DFT results

Within r²SCAN ΔSCF on HSE06 geometries, a Si atom (bonded to 1 O at 1.64 Å and 3 Si at 2.33 to 2.35 Å; 2.9 Å from the defect's centre; 2.4 Å into the Si from the interface) at a regular Si-Si bond with added F (charge -1; 0.4 Å into the Si from the interface) in a stack of SiO₂ on (001) silicon (model 3) (remark: atoms' shifts narrowly missed their lab check; one small model of the interface; the passivant doesn't stay bonded at the defect; the named bond stays whole, and another breaks; the frozen core made Si's shifts 12% too large in test molecules) is found to have a Si 2p core-level shift (CLS) referenced to the same atom in the defect-free cell of -0.31 eV.